Calculations on Ba2PrSbO6 (R-3) with r2SCAN meta-GGA yield a Sb 5p electron count per atom (filled states) of 1.1, a normalized first moment of the occupied Sb 5p projected density of states about the VBM of -3.72 eV, an O 2p electron count per atom (filled states) of 5.1 and a normalized first moment of the occupied O 2p projected density of states about the VBM of -1.45 eV.